Simulation summary

Crystal  System  Method  Entropy at 298 K and 1 bar relative to the separated reactants [J/(mol K)]  Total Hirshfeld charge on the first reactant's atoms [e]  Net spin population on the first reactant's atoms
product complex of the gas-phase protolysis Cu(dmap)2 + HI → Cu(dmap)I + Hdmap  doublet; Hdmap: 1-dimethylamino-2-propanol, dmap: 1-dimethylamino-2-propoxide  ωB97X-D3(BJ)  -147.8  0.26  0.94